First-principles data

barytocalcite Ba₀.₅Ca₀.₅CO₃
functional: hybrid DFT (HSE06)
mean distance from Ca to its 7 nearest neighbours: 2.403 Å